First-principles data

We ran r2SCAN+rVV10 on a sheet of WMoO6 (space group Pmc21) (3 layers) (remark: doubtful) and found that its ionisation energy is 9.2 eV.
When an atomically thin sheet of ordered Hf0.75Zr0.25Se2 (space group #12) (1 ML) is calculated with PBE0@PBE, the ionisation energy is 6.4 eV.
We ran HSE06@PBE on a (110)-oriented surface of zinc-blende beryllium telluride (5.9 Å slab) and found that its ionisation energy is 5.8 eV.
We ran DFT-LDA on a (110)-oriented surface of chalcopyrite silver aluminum selenide (10.4 Å slab) and found that its ionisation energy is 6.0 eV.
When a (11-20)-oriented surface of ordered InAs0.6Sb0.4 (space group #160) (8.9 Å slab) is calculated with PBE+D3(BJ), the ionisation energy is 4.7 eV.
We ran DFT (PBE) on the (010) surface of HfZrO4 (space group P21/m) (7.1 Å film) and found that its ionisation energy is 5.9 eV.
We ran DFT (PBEsol) on a (110) surface slab of cadmium selenide (about 9 Å thick, with sulfur in place of the outermost selenium) and found that its ionisation energy is 5.9 eV.
We ran DFT-LDA on a (11-20)-oriented surface of ordered In0.5Al0.5N (space group #160) (9.9 Å slab) and found that its ionisation energy is 5.4 eV.
When a (001)-oriented surface of ordered Sc0.8In0.2N (space group #87) (6.8 Å slab) is calculated with DFT (PBEsol), the ionisation energy is 4.0 eV.
Experimentally, PbS (Fm-3m) has an ionisation energy of 5 eV (photoemission threshold). We ran revTPSS on a (001)-oriented surface of galena (lead sulfide) (space group #225) (14.9 Å slab) and found that its ionisation energy is 4.3 eV.
When a (11-20)-oriented surface of rosiaite (lead metaantimonate) (8.1 Å slab) is calculated with HSE06 hybrid DFT, the ionisation energy is 8.1 eV.
When a (010)-oriented surface of CdAs (cadmium arsenide) (space group #61) (11.7 Å slab) is calculated with DFT (PBEsol), the ionisation energy is 4.7 eV.